Simulation summary

FeTi<sub>2</sub>VO<sub>7</sub> (P-1) by r²SCAN+U => energy above competing phases 21 meV/atom
Pt3B2 (R-3c) by r²SCAN => energy above competing phases 10 meV/atom